{"compound": "Hf₂S₂Se₄Ti", "space_group": "C2/m", "method": "vdW-DF3-opt2", "remark": "doubtful: it includes the strain energy of another functional's geometry", "formation energy from the elements [eV atom⁻¹]": -1.41}